Simulation summary

3C-SiC [F$\bar{4}$3m] was studied in PBEsol, where its mixing enthalpy (reference states: C and Si, both in space group Fd$\bar{3}$m) equals -273.5 meV per atom.
Within PBE, cubic Si$_5$C$_3$ [P$\bar{4}$3m] is found to have a mixing enthalpy (reference states: C and Si, both in space group Fd$\bar{3}$m) of 156.9 meV per atom.